Simulation summary

A molybdenum-on-aluminum substitution in α-Al$_2$O$_3$ (q = +3) was studied in HSE06, where its on-site IFC of Mo (softest axis) equals 38.3 eV/Å², its intermediate principal value of the onsite force-constant tensor Φ$_{ii}$ of the molybdenum atom equals 46.6 eV/Å² and its Mo self-force constant along the stiffest principal axis equals 46.6 eV/Å².